{"formula": "InGaZnO4 (amorphous)", "case": "O atom (bonded to 1 In, 1 Ga and 1 Zn; 3.46 Å from the defect) at an O vacancy (charge 0; the missing O was bonded to 2 Ga and 1 Zn; nearest metals Ga at 1.6 Å, Zn at 1.6 Å, Ga at 1.7 Å, Zn at 3.1 Å and In at 3.3 Å)", "xc": "HSE06 on r2SCAN geometries", "remark": "such values missed their lab check; a learned potential made the glass", "quadrupole coupling C_Q of ¹⁷O [MHz]": 4.30}
{"formula": "brookite TiO2 with 1 Ba for Ti and 1 O vacancy in 8 formula units", "case": "lowest arrangement found, stress-free", "xc": "r2SCAN+rVV10", "remark": "this method missed its lab check; the rutile cell is partly reconstructed; the brookite cell is probably only metastable; the brookite cell is partly reconstructed; these methods wrongly put other TiO2 phases below rutile; the brookite cell's phonons weren't tested", "energy relative to the rutile phase [meV per formula unit]": -46.6}
{"formula": "gas-phase POBr fragmenting into PO and atomic bromine", "xc": "B2GP-PLYP-D3(BJ)//ωB97X-D3(BJ)", "remark": "not checked against measurements", "bond dissociation energy at 0 K [eV]": 3.01}
{"formula": "gas-phase reaction Sb(NMe2)3 + NH3 → Sb(NH2)(NMe2)2 + HNMe2", "xc": "ωB97M-V//PBE0-D3(BJ)", "remark": "not checked against measurements", "reaction enthalpy at 298 K [kJ/mol]": 6.5, "Gibbs energy of reaction at 298 K and 1 bar [kJ/mol]": -2, "Gibbs energy of reaction at 500 K and 1 bar [kJ/mol]": -8, "Gibbs energy of reaction at 700 K and 1 bar [kJ/mol]": -15}
{"formula": "the reaction SiClCH3* → SiCH3* + Cl* on Ir(111)", "xc": "r2SCAN+rVV10//rev-vdW-DF2", "remark": "the same calculation in rev-vdW-DF2 missed its lab check", "activation barrier from the adsorbed reactant [eV]": 0.16}
{"formula": "WHF5* on W(110)", "xc": "optB88-vdW//rev-vdW-DF2", "remark": "the same calculation in rev-vdW-DF2 missed its lab check; some starts fell apart, so it may be short-lived", "formation energy (against W(s), HF(g) and H2(g)) [eV]": -4.63}
{"formula": "the hcp Ru(0001) / Si-terminated fluorite CoSi2(111) junction", "case": "listed from the bottom up, matched at 16:9 surface cells, strained by up to 2.1%, close-packed rows parallel", "xc": "LAK + Landauer transport", "remark": "the same calculation in r2SCAN missed its lab check on sharp joins of pure metals; an idealized interface", "specific resistance [fΩ m²]": 1.55, "mean electron reflection probability (incident from the lower Ru) [%]": 75.5, "mean electron reflection probability (incident from the upper CoSi2) [%]": 51.1, "Landauer conductance per area [×10¹⁵ S/m²]": 0.4084}
{"formula": "[WO2(OH)2(H2O)2](aq) + C2H2O4 ⇌ [WO(C2O4)(OH)2(H2O)](aq) + 2 H2O", "case": "ligand, in any protonation state: oxalate", "xc": "DLPNO-CCSD(T)/CBS//B3LYP-D4 plus ωB97M-V/SMD solvation with no outer waters", "remark": "not checked against measurements, and ωB97M-V/SMD's mean absolute error on binding constants is 8.1 log units", "log10 of the equilibrium constant at 25 °C": 3.1}
{"formula": "amorphous InGaZnO_x (In/Ga/Zn molar ratio 1/3/2)", "case": "Zn atom (bonded to 4 O at 1.94 to 2.11 Å), sample 2, generated by quenching, no defect introduced", "xc": "r2SCAN with semicore states", "remark": "such values missed their lab check; a learned potential made the glass", "quadrupole coupling C_Q of ⁶⁷Zn [MHz]": 24.0}
{"formula": "gaseous Zr(MeCp)2(OMe)", "case": "name: methoxobis(methylcyclopentadienyl)zirconium", "xc": "ωB97M-V//ωB97X-D3(BJ)", "remark": "more diffuse functions might bind the anion more", "Zr 4d share of the extra electron's orbital in the relaxed anion [%]": 64, "C 2p share of the extra electron's orbital in the relaxed anion [%]": 20, "Zr 5s share of the extra electron's orbital in the relaxed anion [%]": 11, "root-mean-square radius of the extra electron's orbital in the relaxed anion [Å]": 2.1}
{"formula": "amorphous In-Zn mixed oxide with a molar In-to-Zn ratio of 1:3", "case": "In atom (bonded to 5 O; to 6 O without the defect; 2.67 Å from the defect) at interstitial H (charge -1; as H on metal; nearest metals Zn at 1.7 Å, Zn at 1.8 Å, In at 2.7 Å, Zn at 2.7 Å and Zn at 2.9 Å)", "xc": "DFT (r2SCAN)", "remark": "not checked against measurements; a learned potential made the glass; usually not the lowest form at this charge; without the cell's charged background, about 0.2 eV higher per unit of positive charge; with the core hole its sign may differ", "initial-state In 1s binding-energy shift (relative to its element's mean in the defect-free film) [eV]": 0.11, "initial-state In 1s binding-energy shift (relative to the same atom without the defect) [eV]": 0.13}
{"formula": "gas-phase reaction TiCl3(NHiPr) → TiCl3 + NHiPr", "xc": "a collision-limit estimate on ωB97M(2)//PBE0-D3(BJ)", "remark": "not checked against measurements", "log10 of an upper bound on the high-pressure rate constant in s⁻¹ (200 °C)": -17.3, "log10 of an upper bound on the high-pressure rate constant in s⁻¹ (300 °C)": -10.8, "log10 of an upper bound on the high-pressure rate constant in s⁻¹ (400 °C)": -6.2}